- orthorhombic Ba6IrSr2 (Immm): r²SCAN V/N 58 A^3/atom
- Sc6Cu5Ga (Cmmm): r²SCAN V/N 17 A^3/atom
- SrY2Se4 (Cmcm): r2SCAN+rVV10 V/N 28 A^3/atom
- K2S2 (P-62m): r2SCAN+rVV10 V/N 30 A^3/atom
- triclinic MnO12V4 (P1): r2SCAN+U V/N 11 A^3/atom
- orthorhombic CoFe2Ni3 (Cmmm): r²SCAN V/N 11 A^3/atom
- tetragonal Al2InMg (P4mm): r²SCAN V/N 20 A^3/atom
- tetragonal Cu2PSe4 (I-42m): r²SCAN V/N 23 A^3/atom
- Zr3SnS (Pnma): r²SCAN V/N 21 A^3/atom
- PmErIn2Te4 (P2/m): r2SCAN+rVV10 V/N 34 A^3/atom
- orthorhombic Ba3S2Se (Immm): r2SCAN+rVV10 V/N 34 A^3/atom
- tetragonal Mo4Nb3W (P4/mmm): r²SCAN V/N 16 A^3/atom
- Mn4Co8Ga3Al (R-3m): r²SCAN V/N 12 A^3/atom
- tetragonal Cm2PoO2 (I4/mmm): r²SCAN V/N 21 A^3/atom
- trigonal Ba7MoNb4O20 (P3m1): r²SCAN V/N 16 A^3/atom
- rhombohedral C2TiV2 (R-3m): r²SCAN V/N 11 A^3/atom
- tetragonal DyO8PmV2 (I-4m2): r²SCAN V/N 14 A^3/atom
- rhombohedral P2S6Zn2 (R-3): r2SCAN+rVV10 V/N 20 A^3/atom
- trigonal Cs3F9HgMg2 (P-3m1): r²SCAN V/N 16 A^3/atom
- SrZn3Sn2 (C2/m): r²SCAN V/N 24 A^3/atom
- orthorhombic Cu3PtSr2 (Pmm2): r²SCAN V/N 22 A^3/atom
- rhombohedral Li4Sc3Se8U (R-3m): r²SCAN V/N 22 A^3/atom
- triclinic I6InMnRb2 (P-1): r2SCAN+U+rVV10 V/N 40 A^3/atom
- tetragonal CaGe4LaRh4 (P4/mmm): r²SCAN V/N 18 A^3/atom